* MgY2AlN (P4/mmm, No. 123), neutral vacant Mg site (Va_{Mg}), 30-atom cell: HSE electronic DOS in a window of about ±0.4 eV centered on the Fermi energy 0.279 states/eV per atom
* Cu3Au-type TaIr3, Pt on the Ir site (Pt_{Ir}), 1 in 24: r²SCAN electronic DOS in a window of about ±0.4 eV centered on the Fermi energy 0.338 states/eV per atom
* α-Ga2O3 (R-3c): DD-RSH-CAM theoretical largest energy gap near the Fermi level 6.104 eV, theoretical energy gap between occupied and unoccupied states 6.104 eV [experimental value: band gap 5.1 eV (α, corundum)]
* Rh2Ga2Ge (P-3m1, No. 164), (10-10) surface plane, 7.2 Å film: HSE (remark: doubtful) electronic DOS in a window of about ±0.2 eV centered on the Fermi energy 0.357 states/eV per atom
* Zn2Hg2SeTe2S (P1): GGA-PBEsol formation energy -0.32 eV/atom
* δ-AuSn: HISS electronic DOS in a window of about ±0.4 eV centered on the Fermi energy 0.287 states/eV per atom
* HfRhNiSn (F-43m, No. 216), (1 1 0) surface plane, 4.5 Å film: HSE workfunction 3.99 eV
* Pb2SnS2Te (P3m1), neutral S interstitial, 36-atom cell: GGA-PBEsol theoretical largest energy gap near the Fermi level 0.432 eV, theoretical energy gap between occupied and unoccupied states 0.432 eV
* full-Heusler Sr2AuBi, (1 1 0) surface plane, 11.1 Å film: HSE electron affinity 2.74 eV
* Hf2N (Pnnm), neutral N interstitial, 24-atom cell: HSE12s electronic DOS in a window of about ±0.4 eV centered on the Fermi energy 0.318 states/eV per atom
* In6GaBi (P4/mmm), Mg substituting for In (next to 4 Ga and 8 In), 1 in 24: GGA-PBEsol substitution energy E_sub -0.25 eV
* Ge2Si (I41/amd), (101) surface, 7.7 Å film, hydrogen-capped: r²SCAN valence band maximum below the vacuum level 4.67 eV
* SmMn6Ge6 (P6/mmm, No. 191): PBEsol+DMFT max. long-lived d moment (PM state) 1.737 μB, largest equal-time local magnetic moment of any d shell 2.522 μB
* Bi5S8 (F-43m, No. 216), O on the S site (O_{S}) (3-fold site), 1 in 16: HSE (remark: doubtful: the cells may differ in a second way, such as a distortion that only some of them made, so their differences needn't come from the stated change) electronic DOS in a window of about ±0.4 eV centered on the Fermi energy 0.091 states/eV per atom
* MgY3Zn4 (R-3m, No. 166), neutral Y antisite on the Zn site (Y_{Zn}) (14-fold site), 32-atom cell: BEEF-vdW electronic DOS in a window of about ±0.4 eV centered on the Fermi energy 0.738 states/eV per atom
* Pd2BiO4 (P-1, No. 2), Pb on the Bi site (Pb_{Bi}), 1 in 4: GGA-PBEsol electronic DOS in a window of about ±0.4 eV centered on the Fermi energy 0.174 states/eV per atom
* CaAuSb (P6_3mc, No. 186), (11-20) surface plane, 4.6 Å film: GGA-PBEsol surface energy γ 0.84 J/m2
* CrAlSe3 (Cmc2_1, No. 36): r2SCAN+rVV10 formation energy -0.91 eV/atom
* AlVNb2O8 (Cm, No. 8): MVS (remark: doubtful: the gap is so narrow that the bands may be inverted) CBM effective mass 3.15 m₀
* ScPd14Zn (P4/mmm), neutral B interstitial, 32-atom cell: optB88-vdW electronic DOS in a window of about ±0.4 eV centered on the Fermi energy 0.952 states/eV per atom
* Sr3AlO (Pm-3m, No. 221): LDA electronic DOS in a window of about ±0.4 eV centered on the Fermi energy 0.690 states/eV per atom
* Au5Ag2Zn5 (C2/m, No. 12), Pd on the Au site (Pd_{Au}) (next to 4 Ag, 2 Au and 6 Zn), 1 in 15: r²SCAN substitution energy E_sub -0.60 eV
* CaScCu2Ge2 (P-3m1, No. 164), (11-20) surface plane, 8.4 Å film: LDA electronic DOS in a window of about ±0.2 eV centered on the Fermi energy 0.478 states/eV per atom
* Cs2CaCd2Te4 (C2/m, No. 12), neutral Cd interstitial (Cd_{i}), 36-atom cell: HSE maximum atomic displacement in the host lattice 0.312 angstrom